DFT results

According to TASK on r2SCAN geometries, InGaZnO4 (R3m) containing 3.1×10²¹ cm⁻³ of Sn_Zn defects (25% of Zn sites) (layered Ga/Zn ordering, periodically repeated neutral impurities of Cs symmetry, r2SCAN lattice of the pure host crystal, spin-orbit coupling not included) (remark: not checked against measurements; the host is distorted throughout the cell; another form is close in energy, and other methods may prefer it) has a theoretical average energy of the dopant-induced band in the gap above Ev of 2.59 eV, a theoretical E_bottom(in-gap impurity band) − EV of 1.72 eV, a theoretical top of the impurity band in the band gap, measured from the valence band maximum of 2.88 eV, an occupancy of the in-gap impurity band of 100 %, a Sn-projected weight of the in-gap impurity band of 31 % and a fraction of the in-gap impurity band localized on the nearest neighbors of Sn of 48 %.
At the r²SCAN level, Si3Ge (space group P-4m2) in which Cd replaces 6.25% of the Ge atoms (7.5×10²⁰ cm⁻³) (chemically ordered alloy, periodic neutral impurities, r2SCAN lattice of the undoped host, spin-orbit coupling neglected) (remark: not checked against measurements; its carriers are neither clearly free nor bound; the valence band edge is ill-defined) shows a theoretical average energy of the dopant-induced band in the gap above Ev of 0.12 eV, a theoretical E_bottom(in-gap impurity band) − EV of -0.16 eV, a theoretical top of the impurity band in the band gap, measured from the valence band maximum of 0.33 eV, an occupancy of the in-gap impurity band of 25 %, a Cd-projected weight of the in-gap impurity band of 14 % and a fraction of the in-gap impurity band localized on the nearest neighbors of Cd of 24 %.